DFT results

crystal  system  theory  remark  work-function-corrected W 4f7/2 binding-energy shift (φ of the adsorbate-free surface added) relative to W coordinated by O and 4 Cl in the free WOCl4 molecule [eV]
clean Mo(110)  W atom (in Cl3OW; bonded to O and 3 Cl, and to 2 Mo of the surface) of reacted WOCl4 (split into Cl3OW (on Mo) and Cl (on Mo)), surface coverage 0.89 nm⁻²  RPBE ΔSCF on r2SCAN+rVV10 geometries  not checked against measurements; other products may be lower; less sure for a transition metal in a compound  -5.98